* tetragonal Zr5MoZn4 (space group #123): r²SCAN specific surface energy of the easiest face in its most favourable termination 1.34 J/m², work function of the most stable termination of the lowest-energy surface 3.28 eV
* monoclinic Sc3Te2S2 (space group #12): r²SCAN specific surface energy of the easiest face in its most favourable termination 0.32 J/m², work function of the most stable termination of the lowest-energy surface 4.43 eV
* orthorhombic MgCoNi (space group #38): r²SCAN specific surface energy of the easiest face in its most favourable termination 1.18 J/m², work function of the most stable termination of the lowest-energy surface 3.98 eV
* orthorhombic Sc2ZrN3 (space group #71): r²SCAN specific surface energy of the easiest face in its most favourable termination 1.47 J/m², work function of the most stable termination of the lowest-energy surface 2.09 eV
* orthorhombic YCoGe (space group #62): r2SCAN+rVV10 specific surface energy of the easiest face in its most favourable termination 1.33 J/m²
* monoclinic Rh4Ge3Sb (space group #6): r²SCAN specific surface energy of the easiest face in its most favourable termination 1.26 J/m², work function of the most stable termination of the lowest-energy surface 4.84 eV
* Sc2NiSi2 (space group C2/m): r2SCAN+rVV10 specific surface energy of the easiest face in its most favourable termination 1.48 J/m², work function of the most stable termination of the lowest-energy surface 3.26 eV
* monoclinic Sc8As3Se4 (space group #12): r²SCAN specific surface energy of the easiest face in its most favourable termination 0.49 J/m², work function of the most stable termination of the lowest-energy surface 3.26 eV
* hexagonal Sc3Zr2Sb3 (space group #193): r2SCAN+rVV10 specific surface energy of the easiest face in its most favourable termination 0.92 J/m², work function of the most stable termination of the lowest-energy surface 3.85 eV
* antiperovskite La3InO (space group #221): r2SCAN+rVV10 specific surface energy of the easiest face in its most favourable termination 0.95 J/m², work function of the most stable termination of the lowest-energy surface 2.72 eV
* tetragonal Sc4Ga2O (space group #139): r²SCAN specific surface energy of the easiest face in its most favourable termination 0.97 J/m², work function of the most stable termination of the lowest-energy surface 3.37 eV
* Co4Pd3 (space group I4/mmm): r²SCAN specific surface energy of the easiest face in its most favourable termination 1.38 J/m², work function of the most stable termination of the lowest-energy surface 4.66 eV
* orthorhombic Y3PdGe3 (space group #44): r²SCAN specific surface energy of the easiest face in its most favourable termination 0.97 J/m², work function of the most stable termination of the lowest-energy surface 3.82 eV
* cubic BaPtSi (space group #198): r2SCAN+rVV10 specific surface energy of the easiest face in its most favourable termination 0.89 J/m², work function of the most stable termination of the lowest-energy surface 2.20 eV
* YCBr (space group C2/m): r2SCAN+rVV10 specific surface energy of the easiest face in its most favourable termination 0.12 J/m², work function of the most stable termination of the lowest-energy surface 4.51 eV
* rocksalt TiN (space group #225): r2SCAN+rVV10 specific surface energy of the easiest face in its most favourable termination 1.82 J/m², work function of the most stable termination of the lowest-energy surface 2.81 eV
* Y2GaAs (space group Cmcm): r²SCAN specific surface energy of the easiest face in its most favourable termination 0.81 J/m², work function of the most stable termination of the lowest-energy surface 3.52 eV
* trigonal Li3Ir2Al4 (space group #164): r²SCAN specific surface energy of the easiest face in its most favourable termination 0.58 J/m², work function of the most stable termination of the lowest-energy surface 2.92 eV
* Y2C electride: r2SCAN+rVV10 specific surface energy of the easiest face in its most favourable termination 0.99 J/m², work function of the most stable termination of the lowest-energy surface 4.00 eV
* rhombohedral Hf2ZrN2 (space group #166): r²SCAN specific surface energy of the easiest face in its most favourable termination 1.71 J/m², work function of the most stable termination of the lowest-energy surface 3.30 eV
* hexagonal ZrMn6AlSn5 (space group #187): r²SCAN specific surface energy of the easiest face in its most favourable termination 0.61 J/m², work function of the most stable termination of the lowest-energy surface 4.56 eV
* MgPd6Cu2 (space group P42/mnm): r²SCAN specific surface energy of the easiest face in its most favourable termination 1.47 J/m²
* Au2CdBi (space group P-6m2): r²SCAN specific surface energy of the easiest face in its most favourable termination 0.56 J/m², work function of the most stable termination of the lowest-energy surface 4.30 eV
* Sc6FeAs2 (space group P-62m): r²SCAN specific surface energy of the easiest face in its most favourable termination 1.00 J/m², work function of the most stable termination of the lowest-energy surface 3.14 eV
* hexagonal TiAs (space group #194): r²SCAN specific surface energy of the easiest face in its most favourable termination 1.16 J/m²
* ZrRhGa (space group P-62m): r²SCAN specific surface energy of the easiest face in its most favourable termination 1.66 J/m²
* tetragonal Fe2MnAl (space group #139): r²SCAN specific surface energy of the easiest face in its most favourable termination 1.83 J/m², work function of the most stable termination of the lowest-energy surface 4.21 eV
* CaIn5O8 (space group F-43m): r²SCAN specific surface energy of the easiest face in its most favourable termination 0.72 J/m²
* monoclinic NiTeO4 (space group #14): r2SCAN+rVV10 specific surface energy of the easiest face in its most favourable termination 1.03 J/m²
* trigonal NaNb6Se8 (space group #147): r²SCAN specific surface energy of the easiest face in its most favourable termination 0.35 J/m²
* rhombohedral ZrTaC2 (space group #166): r²SCAN specific surface energy of the easiest face in its most favourable termination 1.70 J/m², work function of the most stable termination of the lowest-energy surface 3.38 eV
* orthorhombic HfSb2 (space group #58): r²SCAN specific surface energy of the easiest face in its most favourable termination 0.44 J/m², work function of the most stable termination of the lowest-energy surface 4.78 eV